DFT results

Formula	Symmetry	Theory	Average Bader volume of Hf [Å3]	Average Bader volume of Cr [Å3]	Average Bader volume of Pd [Å3]
Pd9CrHf2	P4/mmm	r2SCAN meta-GGA	12.3	11.3	16.7